{"formula": "monoclinic AgCu8", "sg": "C2/m", "xc": "MACE-MPA-0 (machine-learned potential)", "relative energy vs. the P-31m polymorph [meV atom⁻¹]": -6.12}